aqueous-phase [Sn(NH₃)(OH)₄(H₂O)], distorted octahedral, singlet / ωB97M-V/SMD//B3LYP-D4 with no outer waters / Sn–N(NH₃) WBI: 0.39 / minimum Sn–OH Wiberg bond order: 0.57 / largest Wiberg index between tin and any coordinated OH⁻: 0.58 / Wiberg index of the tin–water bond: 0.24